According to LAK on r2SCAN geometries, an In atom (bonded to 6 O at 2.10 to 2.30 Å) in amorphous In2O3 (defect-free, quenched sample 5) (remark: such values missed their lab check, which had only other elements; a learned potential made the glass) has a C_Q (e²qQ/h) of ¹¹⁵In of 241 MHz.
At the rev-vdW-DF2 level, Co(CH₃N(CH₃)CH₂CHN(CH₃)CH₃)Cl₂ on Co(0001) (remark: some starts fell apart, so it may be short-lived) shows a d_C–C of the adsorbed species of 1.53 angstrom and a longest Co–Cl bond in the adsorbed species of 2.33 angstrom.
At the HSE06 on r2SCAN geometries level, an O atom (bonded to 4 Zn; 3.58 Å from the defect) at interstitial H (charge +1; as a hydroxyl; nearest metals Zn at 2.4 Å, Zn at 2.4 Å, Zn at 2.5 Å, Zn at 2.5 Å and In at 3.0 Å) in amorphous InZnO_x (In/Zn = 1/3) (remark: such values missed their lab check; a learned potential made the glass; includes a lasting rearrangement of the glass) shows a ¹⁷O C_Q of -1.54 MHz.
At the ωB97M-V//ωB97X-D3(BJ) level, gaseous CoCp(C2Me2)(CO)⁺ (cation of: (2-butyne)(carbonyl)(cyclopentadienyl)cobalt) shows a multiplicity of the electronic ground state of 2.